Calculated properties

ZrHf₂S₂Se₄ (Cm, #8), Br dopant on a S site (BrS), site fraction 1/6 by LDA (remark: doubtful: it includes the strain energy of another functional's geometry) -> substitution energy E_sub -0.20 eV
Janus PtSSe, I dopant on a S site (IS), site fraction 1/9 by PET-OMAD-S (machine-learned potential) (remark: doubtful: it includes the strain energy of another functional's geometry) -> substitution energy E_sub 0.90 eV